{"formula": "(-111) facet of monoclinic HfO2 bearing 2.3 terminal and 6.9 bridging chlorine atoms per square nanometer", "case": "reaction Mo(PhEt)2 → Mo(PhEt)* + PhEt (Mo(PhEt)2 = bis(ethylbenzene)molybdenum), 10 Pa gas pressure, 1.31 nm² cell", "xc": "transition-state theory on rev-vdW-DF2//r²SCAN+rVV10", "remark": "this method missed its lab check on sticking probabilities; a lower path may exist; a spin crossing wasn't calculated; an electron probably moves on adsorption; includes the strain of a crowded layer; the saddle may be that of another motion", "lg(r_net / s⁻¹) per site, competing pathways excluded, T = 150 °C": -12.5, "lg(r_net / s⁻¹) per site, competing pathways excluded, T = 250 °C": -10.2, "lg(r_net / s⁻¹) per site, competing pathways excluded, T = 350 °C": -8.7, "lg(r_net / s⁻¹) per site, competing pathways excluded, T = 450 °C": -7.5}